Task: estimate the LAK ΔSCF on r2SCAN geometries result for an O atom (of a hydroxyl; neighbours Ga at 1.83 Å (which has 4 O), Ga at 1.92 Å (3 O); H at 1.054 Å; 1.05 Å from the defect) at interstitial H (charge -1; as a hydroxyl; nearest metals Ga at 2.3 Å, Ga at 2.4 Å, Ga at 2.6 Å, Ga at 2.7 Å and Zn at 3.1 Å) in amorphous gallium zinc oxide with an atomic Ga:Zn ratio of 5:1 (remark: a learned potential made the glass; metals trap two of the electrons; without the cell's charged background, about 0.2 eV higher per unit of positive charge).
Answer: O 1s BE shift vs. mean O BE of the defect-free film 0.88 eV

Q: What does PBEsol ΔSCF on HSE06 geometries give for an O atom (bonded to 2 Si at 1.61 to 1.63 Å with an angle of 152°; 3.2 Å from the defect's centre; 0.4 Å into the amorphous SiO2 from the interface) at a regular Si-Si bond with added H (charge +1; 0.1 Å into the Si from the interface) in a stack of Si(001) with an overlayer of SiO₂ (remark: atoms' shifts narrowly missed their lab check; one small model of the interface; the passivant doesn't stay bonded at the defect; the named bond stays whole, and another breaks)?
A: The change in the same atom's O 1s binding energy on introducing the defect is 0.65 eV, the O 1s ΔBE, initial-state part (with defect minus without, same atom) is 0.76 eV and the final-state contribution to the O 1s core-level shift relative to the same atom without the defect is -0.11 eV.

Task: estimate the LAK ΔSCF on r2SCAN geometries result for an O atom (neighbours Ga at 1.86 Å (which has 5 O), Ga at 1.88 Å (5 O), Zn at 1.94 Å (4 O), Zn at 2.45 Å (4 O); 2.51 Å from the defect) at interstitial H (charge -1; as H on metal; nearest metals Zn at 1.7 Å, Ga at 1.8 Å, Zn at 3.1 Å, Zn at 3.2 Å and Ga at 3.2 Å) in amorphous gallium zinc oxide with an atomic Ga:Zn ratio of 1:1 (remark: not checked against measurements; a learned potential made the glass; usually not the lowest form at this charge; without the cell's charged background, about 0.2 eV higher per unit of positive charge).
Answer: O 1s BE shift vs. mean O BE of the defect-free film -0.85 eV

Task: estimate the r2SCAN ΔSCF on HSE06 geometries result for an O atom (bonded to 4 Al at 1.78 to 2.16 Å; 4.9 Å from the defect's centre; 3.3 Å into the amorphous Al2O3 from the interface) at interstitial H (charge +1; 1.8 Å into the amorphous Al2O3 from the interface) in a stack of a-ZrO₂/a-Al₂O₃ stack (remark: atoms' shifts narrowly missed their lab check; one small model of the interface; includes this model's interface dipole).
Answer: O 1s XPS peak shift toward higher binding energy from the average position inside the amorphous ZrO₂ before the defect is introduced 1.55 eV

Task: estimate the r2SCAN ΔSCF result for an O atom (neighbours Zn at 1.93 Å (which has 4 O), Zn at 1.96 Å (4 O), In at 2.16 Å (6 O), Zn at 2.28 Å (5 O); 3.98 Å from the defect) at an O vacancy (charge 0; the missing O was bonded to 1 In and 3 Zn; nearest metals Zn at 1.5 Å, Zn at 1.7 Å, Zn at 1.8 Å, In at 2.8 Å and In at 2.9 Å) in amorphous indium zinc oxide with an atomic In:Zn ratio of 1:2 (remark: not checked against measurements; a learned potential made the glass).
Answer: O 1s BE shift vs. mean O BE of the defect-free film -0.15 eV

Task: estimate the HSE06 ΔSCF on r2SCAN+rVV10 geometries result for an O atom (bonded to N and Si of the surface) of adsorbed atomic O on β-Si₃N₄(101̄0) (4.5 NH₂/nm², 4.5 NH/nm²) (coverage 0.76 × 10¹⁴ cm⁻²) (remark: not checked against measurements; at best metastable, as a reacted form is lower; a bond of the surface opens; less sure, as electrons probably drifted into a level that the hole pulls down).
Answer: ΔBE(O 1s) vs. gas-phase H₂O (reference O bonded to 2 H) -3.43 eV

Q: What does PBEsol ΔSCF on HSE06+D3(BJ) geometries give for an O atom (bonded to 4 Hf at 2.05 to 2.76 Å; 4.0 Å from the defect's centre; 3.9 Å into the amorphous HfO2 from the other interface) at interstitial H (charge -1; 6.6 Å into the amorphous HfO2 from the interface) in a stack of amorphous HfO2 on monolayer WSe2 (remark: atoms' shifts narrowly missed their lab check; one small model of the interface; includes a wider rearrangement of the stack)?
A: The change in the same atom's O 1s binding energy on introducing the defect is -0.08 eV, the O 1s ΔBE, initial-state part (with defect minus without, same atom) is -0.10 eV and the final-state contribution to the O 1s core-level shift relative to the same atom without the defect is 0.02 eV.

Task: estimate the HSE06 ΔSCF on r2SCAN geometries result for an O atom (neighbours Ga at 1.83 Å (which has 4 O), Ga at 1.99 Å (5 O), Zn at 2.09 Å (4 O); 3.23 Å from the defect) at an O vacancy (charge 0; the missing O was bonded to 2 Ga and 1 Zn; nearest metals Zn at 1.3 Å, Ga at 1.5 Å, Ga at 2.9 Å, Ga at 3.2 Å and Ga at 3.3 Å) in amorphous mixed oxide of indium, gallium and zinc in the atomic proportions 1:4:1 (remark: not checked against measurements; a learned potential made the glass).
Answer: O 1s BE shift vs. mean O BE of the defect-free film -0.43 eV

Q: What does r2SCAN ΔSCF give for an O atom (of a hydroxyl; neighbours Ga at 2.07 Å (which has 5 O), Ga at 2.23 Å (6 O), In at 2.26 Å (6 O); H at 0.984 Å; 0.98 Å from the defect) at interstitial H (charge -1; as a hydroxyl; nearest metals Ga at 2.5 Å, In at 2.7 Å, Ga at 2.7 Å, In at 2.9 Å and Ga at 3.1 Å) in amorphous mixed oxide of indium, gallium and zinc in the atomic proportions 3:1:1 (remark: a learned potential made the glass; it may ionize in a larger cell; metals trap two of the electrons, and in HSE06 such forms are almost never as stable as charge +1; includes a lasting rearrangement of the glass; without the cell's charged background, about 0.2 eV higher per unit of positive charge)?
A: The O 1s BE shift vs. mean O BE of the defect-free film is 1.27 eV.

Q: What does PBEsol ΔSCF on r2SCAN geometries give for an O atom (bonded to 3 Hf at 2.06 to 2.17 Å and 1 Mg at 2.28 Å; bonded to the added Mg; 4.4 Å into the monoclinic HfO2(010) from the electrode's outer plane) at Mg on Hf's site (3.2 Å into the monoclinic HfO2(010) from the electrode's outer plane) in a stack of monoclinic HfO2(010) between Mo(110) electrodes with 5.6 more O per nm² (remark: atoms' shifts narrowly missed their lab check; one small model of the interface; the shift's zero is unsure by a few tenths of an eV)?
A: The O 1s CLS vs. the average BE 3–5.5 Å from the metal in defect-free m-HfO₂(010) is -0.32 eV, the O 1s initial-state BE shift relative to the average for atoms between 3 and 5.5 Å from the metal in pristine monoclinic HfO₂(010) is -0.48 eV and the final-state (screening) component of the O 1s binding-energy shift with respect to the mean peak position 3–5.5 Å from the metal in monoclinic HfO₂(010) without the defect is 0.16 eV.

Q: What does PBEsol ΔSCF on r2SCAN+rVV10 geometries give for an O atom (in C7H12NOZr; bonded to H and Zr) of the adsorbed product of the step O-Zr(C5H5)(NMe2)2* + H2O → O-Zr(C5H5)(NMe2)(OH)* + HNMe2 (earlier: ZrCp(NMe2)3 binds at O-H and loses NMe2 as HNMe2) on amorphous InGaZnO₄ with 6.9 OH groups/nm² (coverage 0.86 × 10¹⁴ cm⁻²) (remark: not checked against measurements; one small patch, and a learned potential made the glass; the surface is metastable, as it has a lower form; the product may have lower forms)?
A: The ΔBE(O 1s) vs. gas-phase H₂O (reference O bonded to 2 H) is -4.19 eV.

Q: What does PBEsol ΔSCF on r2SCAN geometries give for an O atom (bonded to 1 B at 1.37 Å and 1 Al at 1.77 Å with an angle of 119°; bonded to the added B; 2.5 Å into the amorphous Al2O3 from the electrode's outer plane) at interstitial B (1.2 Å outside the electrode's outer plane) in a stack of metal-insulator-metal stack (amorphous Al₂O₃, Mo(110) electrodes, O excess of 6.2 atoms/nm²) (remark: atoms' shifts narrowly missed their lab check; one small model of the interface; the stack has a lower, rebuilt form; includes a wider rearrangement of the stack; atoms move off their sites; the shift's zero is unsure by a few tenths of an eV)?
A: The O 1s core-level shift relative to the mean binding energy 3 to 5.5 Å from the metal in defect-free amorphous Al₂O₃ is -0.55 eV, the initial-state O 1s binding-energy shift with respect to the mean peak position 3–5.5 Å from the metal in amorphous Al₂O₃ without the defect is 0.21 eV and the screening part of the O 1s XPS chemical shift, measured from the mean line position 3–5.5 Å away from the metal in amorphous Al₂O₃ with the defect absent is -0.76 eV.

Task: estimate the r2SCAN ΔSCF on r2SCAN+rVV10 geometries result for an O atom (in OH; bonded to H, and to Pt of the surface; accepting an H bond from O) of reacted H2O2 (split into 2 × OH (on Pt)) on uncovered (111) face of platinum (coverage 0.94 × 10¹⁴ cm⁻²) (remark: not checked against measurements; other products may be lower).
Answer: O 1s core-level shift relative to O bonded to H and O in gas-phase H₂O₂ (adsorbate-free surface's work function added) -5.21 eV, initial-state part of the O 1s shift (relative to O bonded to H and O in gaseous H2O2, after adding the adsorbate-free surface's work function) -0.72 eV and final-state (screening) part of the O 1s shift (relative to O bonded to H and O in gaseous H2O2, after adding the adsorbate-free surface's work function) -4.49 eV

Task: estimate the PBEsol ΔSCF on r2SCAN+rVV10 geometries result for an O atom (bonded to C and Si, and to 2 Hf of the surface) of intact adsorbed Si(OEt)4 on pristine monoclinic HfO₂(001) (coverage 0.95 × 10¹⁴ cm⁻²) (remark: not checked against measurements; the surface is metastable, as it has a lower form; partly dissociated, with a bond stretched by over 18%; at best metastable, as a reacted form is lower).
Answer: O 1s binding energy shift vs. O bound to C and Si in gaseous Si(OEt)4 0.06 eV

Q: What does PBEsol ΔSCF on r2SCAN geometries give for Zr-site Y paired with Hf-site Al (Y_{Zr}–Al_{Hf}) in hafnium zirconate (HfZrO₄) (Pc) (polar orthorhombic phase, Hf and Zr in alternate (001) planes, charge -2, atom: O with 1 Al at 1.86 Å, 1 Hf at 2.07 Å and 1 Y at 2.32 Å, 1.9 Å from the defect) (remark: such values missed their lab check)?
A: The O 1s core-level shift relative to the same site in the perfect crystal is -0.66 eV and the O 1s core-level shift with respect to the site-averaged pristine bulk value is -0.89 eV.

Q: What does r2SCAN ΔSCF on HSE06 geometries give for an O atom (bonded to 1 P at 1.63 Å and 1 Si at 1.65 Å with an angle of 153°; bonded to the added P; at the Si/SiO2 interface at the channel's lower face) at a Si dangling bond (backed by two Si and one O) with P in place of the Si (charge 0; 0.4 Å into the Si from the Si/SiO2 interface at the channel's lower face) in a stack of (001) silicon with HfO₂ over an interlayer of SiO₂ (remark: atoms' shifts narrowly missed their lab check; one small model of the interface)?
A: The change in the same atom's O 1s binding energy on introducing the defect is 0.18 eV.

Task: estimate the PBEsol ΔSCF on HSE06 geometries result for an O atom (bonded to 2 In at 2.06 to 2.32 Å and 1 Hf at 2.21 Å; 2.3 Å from the defect's centre; 1.2 Å into the amorphous In2O3 from the interface) at an O vacancy with 2 N in place of 2 O beside it (charge +2; 0.6 Å into the amorphous In2O3 from the interface) in a stack of a-HfO₂/a-In₂O₃ stack (remark: atoms' shifts narrowly missed their lab check; one small model of the interface; includes a wider rearrangement of the stack).
Answer: change in the same atom's O 1s binding energy on introducing the defect -0.08 eV, O 1s ΔBE, initial-state part (with defect minus without, same atom) -0.03 eV and final-state contribution to the O 1s core-level shift relative to the same atom without the defect -0.05 eV

Q: What does r2SCAN ΔSCF on HSE06 geometries give for an O atom (bonded to 2 Si at 1.61 to 1.68 Å with an angle of 140°; 3.3 Å from the defect's centre; 0.8 Å into the amorphous SiO2 from the interface) at a Si dangling bond (backed by three Si, a centre of the Pb family) (charge -1; 0.5 Å into the Si0.75Ge0.25 from the interface) in a stack of SiO₂/Si₀.₇₅Ge₀.₂₅(110) stack with the Si₀.₇₅Ge₀.₂₅ coherently strained to silicon (remark: atoms' shifts narrowly missed their lab check; one small model of the interface)?
A: The O 1s XPS peak shift toward higher binding energy from the average position inside the amorphous SiO₂ before the defect is introduced is -1.45 eV.

Q: What does LAK ΔSCF on r2SCAN geometries give for an O atom (neighbours Zn at 1.92 Å (which has 4 O), Zn at 1.97 Å (4 O), Zn at 2.00 Å (4 O), In at 2.32 Å (6 O)) in amorphous mixed oxide of indium, gallium and zinc in the atomic proportions 5:1:3 (pristine, quenched model 5) (remark: not checked against measurements; a learned potential made the glass)?
A: The O 1s BE shift vs. mean O BE of the defect-free film is -0.08 eV.

Q: What does LAK ΔSCF on r2SCAN geometries give for an O atom (neighbours Ga at 1.88 Å (which has 4 O), Ga at 1.96 Å (4 O), Zn at 2.15 Å (3 O), In at 2.16 Å (5 O); 2.33 Å from the defect) at an O vacancy (charge 0; the missing O was bonded to 2 In, 1 Ga and 1 Zn; nearest metals Zn at 1.7 Å, Ga at 2.0 Å, In at 2.4 Å, In at 2.6 Å and Ga at 3.2 Å) in amorphous mixed oxide of indium, gallium and zinc in the atomic proportions 4:1:1 (remark: not checked against measurements; a learned potential made the glass)?
A: The O 1s BE shift vs. mean O BE of the defect-free film is 1.25 eV.

Task: estimate the PBEsol ΔSCF on r2SCAN geometries result for La on Al's site next to interstitial O in α-Al2O3 (R-3c) (charge 0, atom: O with 1 O at 1.44 Å, 2 Al at 1.83 to 1.97 Å and 1 La at 2.51 Å, bonded to the defect's own O) (remark: such values missed their lab check).
Answer: ΔBE(O 1s) vs. defect-free bulk 1.45 eV

Q: What does PBEsol ΔSCF on HSE06 geometries give for an O atom (bonded to 2 Al at 1.85 to 1.98 Å and 2 Zn at 2.03 to 2.05 Å; 2.2 Å from the defect's centre; 0.3 Å into the amorphous Al2O3 from the interface) at an O vacancy (charge +2; 0.1 Å into the amorphous Al2O3 from the interface) in a stack of a-Al₂O₃/a-InGaZn₄O₇ stack (remark: atoms' shifts narrowly missed their lab check; one small model of the interface; includes a wider rearrangement of the stack)?
A: The change in the same atom's O 1s binding energy on introducing the defect is 0.88 eV, the O 1s ΔBE, initial-state part (with defect minus without, same atom) is 0.94 eV and the final-state contribution to the O 1s core-level shift relative to the same atom without the defect is -0.06 eV.

Q: What does HSE06 ΔSCF give for an O atom (bonded to 3 Hf at 2.04 to 2.11 Å; 2.5 Å from the defect's centre; 3.8 Å into the amorphous HfO2 from the interface) at an O vacancy (charge +1; spin moment 1 μB; 3.2 Å into the amorphous HfO2 from the interface) in a stack of Si(001) with an overlayer of HfO₂ (remark: atoms' shifts narrowly missed their lab check; one small model of the interface; the mean of any spin-split line)?
A: The O 1s XPS peak shift toward higher binding energy from the average position inside the amorphous HfO₂ before the defect is introduced is 0.76 eV.

Task: estimate the LAK ΔSCF on r2SCAN geometries result for an O atom (neighbours Ga at 1.83 Å (which has 4 O), Ga at 1.84 Å (4 O), Zn at 1.99 Å (4 O)) in amorphous mixed oxide of indium, gallium and zinc in the atomic proportions 1:3:6 (pristine, quenched model 7) (remark: not checked against measurements; a learned potential made the glass).
Answer: O 1s BE shift vs. mean O BE of the defect-free film 0.14 eV

Q: What does LAK ΔSCF on r2SCAN geometries give for an O atom (neighbours Ga at 1.83 Å (which has 4 O), Ga at 1.86 Å (4 O), Ga at 1.92 Å (5 O)) in amorphous Ga2O3 (defect-free, quenched sample 5) (remark: not checked against measurements; a learned potential made the glass)?
A: The O 1s BE shift vs. mean O BE of the defect-free film is 0.30 eV.

Task: estimate the r2SCAN ΔSCF on HSE06 geometries result for an O atom (bonded to 4 Hf at 2.17 to 2.22 Å; 3.2 Å from the defect's centre; 2.6 Å into the monoclinic HfO2 from the interface) at an O vacancy (charge +1; spin moment 1 μB; 0.8 Å into the monoclinic HfO2 from the interface) in a stack of m-HfO₂(001) on a-SiO₂ (remark: atoms' shifts narrowly missed their lab check; one small model of the interface; the mean of any spin-split line).
Answer: change in the same atom's O 1s binding energy on introducing the defect 0.37 eV

Q: What does LAK ΔSCF on r2SCAN geometries give for an O atom (neighbours Ga at 1.89 Å (which has 4 O), Ga at 1.93 Å (4 O), Ga at 1.97 Å (5 O); 2.45 Å from the defect) at an O vacancy holding two H (charge 0; as two H on metals; the missing O was bonded to 3 Ga; nearest metals Ga at 1.6 Å, Ga at 2.1 Å, Ga at 2.4 Å, In at 3.3 Å and Ga at 3.4 Å) in amorphous indium gallium oxide with an atomic In:Ga ratio of 1:1 (remark: not checked against measurements; a learned potential made the glass; includes a lasting rearrangement of the glass)?
A: The O 1s BE shift vs. mean O BE of the defect-free film is 1.03 eV.

Task: estimate the PBEsol ΔSCF on r2SCAN geometries result for a H interstitial paired with Si-site Al (Hᵢ–Al_{Si}) in zircon (ZrSiO₄) (charge 0, atom: O with 1 Al at 1.71 Å and 2 Zr at 2.04 to 2.21 Å, 1.7 Å from the defect) (remark: such values missed their lab check).
Answer: ΔBE(O 1s) vs. defect-free bulk -0.75 eV

Task: estimate the HSE06 ΔSCF on r2SCAN geometries result for an O atom (neighbours Ga at 1.91 Å (which has 4 O), Ga at 2.02 Å (6 O), In at 2.16 Å (4 O), In at 2.29 Å (6 O); 2.45 Å from the defect) at interstitial H (charge -1; as H on metal; nearest metals Ga at 1.7 Å, In at 2.1 Å, In at 2.1 Å, In at 2.9 Å and Ga at 3.2 Å) in amorphous mixed oxide of indium, gallium and zinc in the atomic proportions 3:2:1 (remark: not checked against measurements; a learned potential made the glass; usually not the lowest form at this charge; without the cell's charged background, about 0.2 eV higher per unit of positive charge).
Answer: O 1s BE shift vs. mean O BE of the defect-free film 0.14 eV

Q: What does HSE06 ΔSCF on r2SCAN+rVV10 geometries give for an O atom (in C2H7O2Si; bonded to C and Si; accepting an H bond from O) of the adsorbed product of the step O-SiMe(OMe)2* + H2O → O-SiMe(OH)(OMe)* + MeOH (earlier: SiMe(OMe)3 binds at O-H and loses OMe as MeOH) on amorphous SiO₂ with 4.1 OH groups/nm² (coverage 0.69 × 10¹⁴ cm⁻²) (remark: not checked against measurements; one small patch, and a learned potential made the glass; the surface is metastable, as it has a lower form; the product may have lower forms)?
A: The core-level O 1s binding-energy shift (relative to O bonded to C and Si in gaseous SiMe(OMe)3) is 0.39 eV.

Q: What does r2SCAN ΔSCF give for an O atom (neighbours In at 2.17 Å (which has 5 O), In at 2.18 Å (4 O), In at 2.26 Å (6 O), In at 2.30 Å (6 O); 3.77 Å from the defect) at an O vacancy (charge 0; the missing O was bonded to 2 In and 1 Zn; nearest metals In at 1.5 Å, In at 1.9 Å, Zn at 2.1 Å, Zn at 3.6 Å and In at 3.6 Å) in amorphous indium zinc oxide with an atomic In:Zn ratio of 2:1 (remark: not checked against measurements; a learned potential made the glass; includes a lasting rearrangement of the glass)?
A: The O 1s BE shift vs. mean O BE of the defect-free film is -0.24 eV.

Q: What does PBEsol ΔSCF on r2SCAN+rVV10 geometries give for an O atom (in C5H7O2; bonded to C, and to Y of the surface) of reacted acetylacetone (enol) (split into C5H7O2 (on Y) and H (on O)) on fluorinated bixbyite Y2O3(111), with 3.1 bridging F per nm² (coverage 0.52 per nm²) (remark: not checked against measurements; other products may be lower)?
A: The core-level shift (CLS) of O 1s with respect to O bound to C in the free acetylacetone molecule is -1.00 eV.